First-principles data

Within LAK on r²SCAN geometries, Ge:Mn (Fd-3m, [Mn] = 6.8×10²⁰ cm⁻³, 1.56% of Ge sites) (periodic dopants in the neutral charge state, undoped r2SCAN lattice vectors, spin-orbit effects omitted, bottom of the conduction band taken at L) (remark: not checked against measurements; its carriers are neither clearly free nor bound) is found to have a magnetic moment per dopant of 3.02 μB, a magnetic moment on Mn of 3.77 μB and a magnetic moment on Mn's neighbors of -0.46 μB.
Within TASK on r²SCAN+rVV10 geometries, 2H-MoSe₂ (space group P63/mmc) with Tc replacing 4.17% of the Mo atoms (6.7×10²⁰ cm⁻³) (no SOC, bulk layered, periodic neutral dopants at the undoped r2SCAN+rVV10 lattice constants, mm2 site) (remark: not checked against measurements; another form is close in energy, and other methods may prefer it) is found to have a magnetic moment per dopant of 1 μB, a magnetic moment on Tc of 0.58 μB and a magnetic moment on Tc's neighbors of 0.02 μB.
cubic BN (F-43m) with Cd/(Cd+B) = 3.12% (2.7×10²¹ cm⁻³) (neutral dopants in a periodic supercell, undoped r2SCAN lattice parameters, without SOC) was studied in HSE06 on r²SCAN geometries (remark: not checked against measurements), where its magnetic moment per dopant equals 1 μB, its magnetic moment on Cd equals 0.14 μB and its magnetic moment on Cd's neighbors equals 0.48 μB.
Si₃Ge:Te (P-4m2, [Te] = 2.5×10²⁰ cm⁻³, 0.694% of Si sites) (ordered alloy, periodic neutral dopants, site beside 2 Si and 2 Ge, undoped r2SCAN lattice, site symmetry mm2, no SOC) was studied in LAK on r²SCAN geometries (remark: not checked against measurements; another form is close in energy, and other methods may prefer it; its carriers are neither clearly free nor bound), where its magnetic moment per dopant equals 0.58 μB, its magnetic moment on Te equals 0.01 μB and its magnetic moment on Te's neighbors equals 0.16 μB.
Within TASK on r²SCAN geometries, GaAs (space group F-43m) doped with Pb to 1.4×10²¹ cm⁻³ (6.25% substitution of Ga) (neutral dopants in a periodic supercell, undoped r2SCAN lattice parameters, without SOC) (remark: not checked against measurements; its carriers are neither clearly free nor bound) is found to have a magnetic moment per dopant of 0.83 μB, a magnetic moment on Pb of 0.13 μB and a magnetic moment on Pb's neighbors of 0.35 μB.
γ-InSe (R3m) doped with N on 6.25% of the Se sites (1.1×10²¹ cm⁻³) (bulk layered crystal, neutral periodic doping, site neighboring 3 In on the upper (+z) half of its layer, lattice not relaxed after doping (undoped r2SCAN+rVV10), site symmetry 3m, without SOC) was studied in r²SCAN on r²SCAN+rVV10 geometries (remark: not checked against measurements; another form is close in energy, and other methods may prefer it; its carriers are neither clearly free nor bound), where its magnetic moment per dopant equals 0.99 μB, its magnetic moment on N equals 0.44 μB and its magnetic moment on N's neighbors equals -0.02 μB.
Within LAK on r²SCAN geometries, AlN (P63mc) with Se on 6.25% of the N sites (3.0×10²¹ cm⁻³) (periodic array of neutral dopants, at the undoped r2SCAN lattice, no spin-orbit coupling) (remark: not checked against measurements; the structure may be peculiar to so small a cell) is found to have a magnetic moment per dopant of 1 μB, a magnetic moment on Se of 0.00 μB and a magnetic moment on Se's neighbors of 0.23 μB.
Within DFT-r2SCAN, Zn₂SnO₄ (P₄₁₂₂) doped to 1.5×10²¹ cm⁻³ with Mo on the Zn sublattice (6.25% of sites) (ordered array of neutral impurities, 6 nearest-neighbor O, pure host's r2SCAN lattice, spin-orbit coupling neglected) (remark: not checked against measurements) is found to have a magnetic moment per dopant of 3.01 μB, a magnetic moment on Mo of 2.50 μB and a magnetic moment on Mo's neighbors of 0.13 μB.